{"compound": "surface of NC–Si–NH–Si–F dimers at an applied strain of +1.5%", "method": "DFT-PBE", "energy cost of strain and steric crowding [eV per dimer]": 0.22}
{"compound": "H-Si(NH)-NH-Si-Cl surface dimer at ε = +0.5%", "method": "DFT-PBE", "energy cost of strain and steric crowding [eV per dimer]": 1.08, "ionization energy E_I [eV]": 4.53}
{"compound": "Si–O–Si(O) dimer capped with bromine on the left and fluorine on the right", "method": "DFT-PBE", "energy cost of strain and steric crowding [eV per dimer]": 0.65}
{"compound": "F–Si–Si–Br dimers at +1% strain", "method": "DFT-PBE", "energy cost of strain and steric crowding [eV per dimer]": 0.17}
{"compound": "H3CO–Si–CH2–Si–OCH3 dimers at −1% strain", "method": "DFT-PBE", "energy cost of strain and steric crowding [eV per dimer]": 1.01, "ionization energy E_I [eV]": 3.55}
{"compound": "Cl–Si(O)(O)–Si–Br dimer configuration at strain ε = +1%", "method": "DFT-PBE", "energy cost of strain and steric crowding [eV per dimer]": 0.88, "ionization energy E_I [eV]": 5.48}
{"compound": "HO–Si–NH–Si(O)–Cl surface dimer", "method": "DFT-PBE", "energy cost of strain and steric crowding [eV per dimer]": 0.53}
{"compound": "Cl–Si–O–Si–OH dimers at −1% strain", "method": "DFT-PBE", "energy cost of strain and steric crowding [eV per dimer]": 0.03, "ionization energy E_I [eV]": 5.62}
{"compound": "Si–O–Si(NH) dimer terminated by NC (left) and Cl (right) and strained by +1.5%", "method": "DFT-PBE", "energy cost of strain and steric crowding [eV per dimer]": 0.98}
{"compound": "HO–Si(NH)–O–Si–OH surface dimer at −1% strain", "method": "DFT-PBE", "energy cost of strain and steric crowding [eV per dimer]": 0.52, "ionization energy E_I [eV]": 4.47}
{"compound": "F–Si–O–Si–Br dimer structure under −1% strain", "method": "DFT-PBE", "energy cost of strain and steric crowding [eV per dimer]": 0.24, "ionization energy E_I [eV]": 5.75}
{"compound": "Si–CH2–Si dimer capped with H (left) and Br (right) at +1 percent applied strain", "method": "DFT-PBE", "energy cost of strain and steric crowding [eV per dimer]": 0.29, "ionization energy E_I [eV]": 4.90}
{"compound": "H3C–Si–Si–OH dimers at −1% strain", "method": "DFT-PBE", "energy cost of strain and steric crowding [eV per dimer]": 0.11, "ionization energy E_I [eV]": 3.91}
{"compound": "+1.5% strained surface of H3C–Si(NH)–CH2–Si–H dimers", "method": "DFT-PBE", "energy cost of strain and steric crowding [eV per dimer]": 1.40, "ionization energy E_I [eV]": 3.82}
{"compound": "HO–Si(O)(O)–NH–Si–CH3 surface dimer (strain ε = +0.5%)", "method": "DFT-PBE", "energy cost of strain and steric crowding [eV per dimer]": 0.60, "ionization energy E_I [eV]": 3.89}
{"compound": "H3CO–Si–Si(NH)–Cl surface dimer under +1.5% strain", "method": "DFT-PBE", "energy cost of strain and steric crowding [eV per dimer]": 1.01, "ionization energy E_I [eV]": 4.46}
{"compound": "surface of HO–Si(O)(O)–Si–CCH dimers at a strain of −0.5%", "method": "DFT-PBE", "energy cost of strain and steric crowding [eV per dimer]": 0.57, "ionization energy E_I [eV]": 4.22}
{"compound": "Si–O–Si(O)(O) dimer terminated by H2N (left) and Br (right) and strained by +1%", "method": "DFT-PBE", "energy cost of strain and steric crowding [eV per dimer]": 0.56, "ionization energy E_I [eV]": 4.70}
{"compound": "HO-Si-CH2-Si-CN dimer configuration (strain ε = −1%)", "method": "DFT-PBE", "energy cost of strain and steric crowding [eV per dimer]": 0.43, "ionization energy E_I [eV]": 6.09}
{"compound": "H2N-Si-O-Si(O)(O)-NH2 dimer structure at a strain of +0.5%", "method": "DFT-PBE", "energy cost of strain and steric crowding [eV per dimer]": 0.14, "ionization energy E_I [eV]": 3.36}
{"compound": "H–Si(O)–O–Si–SH dimer", "method": "DFT-PBE", "energy cost of strain and steric crowding [eV per dimer]": 0.78, "ionization energy E_I [eV]": 4.96}
{"compound": "H3C–Si–CH2–Si–H dimers at +2% strain", "method": "DFT-PBE", "energy cost of strain and steric crowding [eV per dimer]": 0.39, "ionization energy E_I [eV]": 3.76}
{"compound": "H2N–Si–Si(O)–OH dimers at −0.5% strain", "method": "DFT-PBE", "energy cost of strain and steric crowding [eV per dimer]": 0.82, "ionization energy E_I [eV]": 4.30}
{"compound": "H2N-Si-NH-Si(O)-CH3 dimer structure", "method": "DFT-PBE", "energy cost of strain and steric crowding [eV per dimer]": 0.83, "ionization energy E_I [eV]": 3.76}